intermetallic Y5MgGa4 [P4/mmm] was studied in r2SCAN meta-GGA, where its absorptive part of the interband relative permittivity at 0.5 eV equals 17, its absorptive part of the interband relative permittivity at 0.75 eV equals 18, its absorptive part of the interband relative permittivity at 1 eV equals 30, its absorptive part of the interband relative permittivity at 1.25 eV equals 46, its absorptive part of the interband relative permittivity at 1.5 eV equals 39 and its absorptive part of the interband relative permittivity at 2 eV equals 28.
Within r2SCAN with spin–orbit coupling, cesium sodium actinium oxide (CsNaAc2O4) [Cmcm] is found to have a valence-band spin splitting of 0.00 meV, a VB spin-splitting coefficient α of 0.00 eV Å, a SOC-induced conduction-band spin splitting of 0.00 meV and a conduction band spin splitting parameter α_c of 0.00 eV Å.